formula; case; method; remark; ⁶⁷Zn isotropic hyperfine interaction A_iso [MHz]; ⁶⁷Zn dipolar hyperfine coupling T (A∥ = a_iso + 2T) [MHz]
ZnO; substitutional As impurity at the O site, charge 0, spin 1/2, about Cs symmetry, nucleus: Zn with 3 O at 1.95 to 1.97 Å and 1 As at 2.33 Å, 2.33 Å from the atom with the most spin, mean of 2 alike; HSE06; the isotropic part lacks core polarization; 13.4; 4.69